formula & symmetry & system & method & remark & result \\
\hline
amorphous HfO2 on amorphous Al2O3 & - & Hf atom (bonded to 6 O at 1.99 to 2.61 Å; 3.7 Å from the defect's centre; 0.6 Å into the amorphous HfO2 from the interface) at an O vacancy (charge +1; spin moment 1 μB; 4.1 Å into the amorphous HfO2 from the interface) in a stack & HSE06 ΔSCF & atoms' shifts narrowly missed their lab check; one small model of the interface; the mean of any spin-split line; includes a wider rearrangement of the stack; includes a move of the unpaired electrons, which photoemission may not show; the frozen core made Hf's shifts 21% too large in test molecules & Hf 4f binding energy shift with respect to the same atom without the defect -0.82 eV \\
HfSiO4 & I41/amd & Zn on Hf's site, charge -2, atom: Hf with 8 O at 2.02 to 2.31 Å, 3.5 Å from the defect & HSE06 ΔSCF on r2SCAN geometries & such values missed their lab check, which had only other elements; the frozen core may make Hf's shifts 10 to 20% too large & Hf 4f binding energy shift with respect to the pristine bulk -0.77 eV \\
HfZrO4 & Pc & interstitial N, polar orthorhombic phase, Hf and Zr in alternate (001) planes, charge +3, atom: Hf with 7 O at 1.98 to 2.29 Å and 1 N at 2.38 Å, 2.4 Å from the defect & r2SCAN ΔSCF & such values missed their lab check, which had only other elements; the frozen core may make Hf's shifts 10 to 20% too large & Hf 4f binding energy shift with respect to the pristine bulk 0.69 eV; Hf 4f BE shift due to initial-state effects, relative to the perfect lattice 0.65 eV; ΔEB(Hf 4f) due to final-state effects (vs. the pristine host) 0.04 eV \\
monoclinic InGaZnO4 & P2/m, monoclinic & Hf replacing In paired with a Zn-on-Ga antisite defect, Ga and Zn ordered in rows, charge 0, on the In site with 6 O at 2.17 to 2.23 Å, atom: Hf with 7 O at 2.07 to 2.35 Å, part of the defect & PBEsol ΔSCF on r2SCAN geometries & such values missed their lab check, which had only other elements; the frozen core may make Hf's shifts 10 to 20% too large & Hf 4f binding energy minus that of hafnium substituting for gallium in charge state +1 -0.08 eV \\
monoclinic HfO2(010) sandwiched between TiN(001) electrodes with an excess of 3.7 O atoms/nm² & - & Hf atom (bonded to 5 O at 1.94 to 2.27 Å and 1 F at 2.20 Å; bonded to the added F; 3.0 Å into the monoclinic HfO2(010) from the electrode's outer plane) at F on O's site (2.0 Å into the monoclinic HfO2(010) from the electrode's outer plane) in a stack & r2SCAN ΔSCF & atoms' shifts narrowly missed their lab check; one small model of the interface; a final state screened by an electron from the metal, up to 1 eV under the poorly screened one; the frozen core made Hf's shifts 21% too large in test molecules & Hf 4f binding energy shift with respect to the same atom without the defect 0.16 eV \\
a-HfO2 on a-InGaZnO4 & - & Hf atom (bonded to 7 O at 1.99 to 2.50 Å; 5.3 Å into the amorphous HfO2 from the interface) in a stack & r2SCAN ΔSCF on HSE06 geometries & atoms' shifts narrowly missed their lab check; one small model of the interface; the frozen core made Hf's shifts 21% too large in test molecules & Hf 4f core-level shift with respect to the mean binding energy in the a-HfO2 interior -0.21 eV \\
a-HfO2 on a-In3GaZn2O8 & - & Hf atom (bonded to 5 O at 1.93 to 2.11 Å; 4.5 Å from the defect's centre; 1.5 Å into the amorphous HfO2 from the interface) at an O vacancy with added H (charge +1; 0.4 Å into the amorphous HfO2 from the interface) in a stack & HSE06 ΔSCF & atoms' shifts narrowly missed their lab check; one small model of the interface; atoms move off their sites; the passivant doesn't stay bonded at the defect; the frozen core made Hf's shifts 21% too large in test molecules & Hf 4f core-level shift with respect to the mean binding energy in the interior of a-HfO2 without the defect 0.01 eV \\
orthorhombic Hf0.5Zr0.5O2(100)/amorphous SiO2 stack & - & Hf atom (bonded to 6 O at 2.05 to 2.28 Å and 1 Si at 2.99 Å; 2.0 Å from the defect's centre; 1.4 Å into the orthorhombic Hf0.5Zr0.5O2 from the interface) at an O vacancy (charge 0; 0.3 Å into the orthorhombic Hf0.5Zr0.5O2 from the interface) in a stack & r2SCAN ΔSCF on HSE06 geometries & atoms' shifts narrowly missed their lab check; one small model of the interface; the alloy is an ordered stand-in; the frozen core made Hf's shifts 21% too large in test molecules & Hf 4f binding energy shift with respect to the same atom without the defect -0.17 eV \\
HfO2/SiO2 on Si(001) (model 2) & - & Hf atom (bonded to 5 O at 1.92 to 2.19 Å; 0.5 Å into the amorphous SiO2 from the SiO2/HfO2 interface nearest the channel's upper face) in a stack & r2SCAN ΔSCF on HSE06 geometries & atoms' shifts narrowly missed their lab check; one small model of the interface; a final state kept from drawing electrons into an empty level; the frozen core made Hf's shifts 21% too large in test molecules; includes this model's interface dipole & Hf 4f core-level shift with respect to the mean binding energy in the a-HfO2 interior 0.82 eV \\
monoclinic HfO2 & P21/c, monoclinic & Zr replacing Hf paired with an O self-interstitial, charge -2, atom: Hf with 8 O at 2.05 to 2.36 Å, 2.1 Å from the defect & HSE06 ΔSCF on r2SCAN geometries & such values missed their lab check, which had only other elements; the frozen core may make Hf's shifts 10 to 20% too large & Hf 4f binding energy shift with respect to the pristine bulk -0.67 eV \\
Hf0.5Zr0.5O2/SiO2 on Si(001) & - & Hf atom (bonded to 6 O at 1.97 to 2.38 Å; 3.5 Å into the amorphous Hf0.5Zr0.5O2 from the SiO2/Hf0.5Zr0.5O2 interface nearest the channel's lower face) in a stack & r2SCAN ΔSCF on HSE06 geometries & atoms' shifts narrowly missed their lab check; one small model of the interface; a final state kept from drawing electrons into an empty level; the frozen core made Hf's shifts 21% too large in test molecules & Hf 4f core-level shift with respect to the mean binding energy in the a-Hf0.5Zr0.5O2 interior 0.14 eV \\
monoclinic-phase HfO2(010) capacitor with W(110) electrodes and 5.6 excess O atoms per nm² & - & Hf atom (bonded to 6 O at 1.98 to 2.38 Å; 3.5 Å from the defect's centre; 3.0 Å into the monoclinic HfO2(010) from the electrode's outer plane) at Cl on O's site (2.1 Å into the monoclinic HfO2(010) from the electrode's outer plane) in a stack & PBEsol ΔSCF on r2SCAN geometries & atoms' shifts narrowly missed their lab check; one small model of the interface; includes a wider rearrangement of the stack; atoms move off their sites; without the defect, a final state screened by an electron from the metal, up to 1 eV under the poorly screened one; a final state screened by an electron from the metal, up to 1 eV under the poorly screened one; the frozen core made Hf's shifts 21% too large in test molecules & Hf 4f binding energy shift with respect to the same atom without the defect -0.11 eV; Hf 4f chemical shift due to initial-state effects, relative to the same atom in the defect-free system 0.20 eV; final-state term of ΔEB(Hf 4f) relative to the same atom in the defect-free model -0.31 eV \\
a-HfO2/ML-MoS2 & - & Hf atom (bonded to 7 O at 2.03 to 2.30 Å; 2.3 Å into the amorphous HfO2 from the interface) in a stack & HSE06 ΔSCF on HSE06+D3(BJ) geometries & atoms' shifts narrowly missed their lab check; one small model of the interface; the frozen core made Hf's shifts 21% too large in test molecules & Hf 4f core-level shift with respect to the mean binding energy in the a-HfO2 interior 0.08 eV \\
a-HfO2 on a-In2O3 & - & Hf atom (bonded to 6 O at 2.04 to 2.33 Å; 1.9 Å from the defect's centre; 0.4 Å into the amorphous HfO2 from the interface) at an O vacancy with added 2 H (charge +4; 0.3 Å into the amorphous In2O3 from the interface) in a stack & HSE06 ΔSCF & atoms' shifts narrowly missed their lab check; one small model of the interface; includes a wider rearrangement of the stack; atoms move off their sites; the passivant doesn't stay bonded at the defect; the frozen core made Hf's shifts 21% too large in test molecules & Hf 4f core-level shift with respect to the mean binding energy in the interior of a-HfO2 without the defect 0.45 eV \\
low quartz (SiO2) & - & Hf replacing Si paired with an interstitial F atom, charge -1, atom: Hf with 4 O at 1.95 to 2.00 Å and 1 F at 2.00 Å, part of the defect & PBEsol ΔSCF on r2SCAN geometries & such values missed their lab check, which had only other elements; the frozen core may make Hf's shifts 10 to 20% too large & Hf 4f binding energy minus that of hafnium substituting for silicon in charge state 0 -1.37 eV \\